DFT results

crystal; symmetry; method; theoretical bandgap [eV]
LaGeI; P-3m1, No. 164; r2SCAN+rVV10; 0.00
RbPbF3; R3c; r²SCAN; 4.46
Cu₂Zn₄Si₂O₉; Cmc2₁, No. 36; HSE06; 2.52
Sn(SO₃)(SO₄); P3, No. 143; G0W0 with spin-orbit coupling; 6.44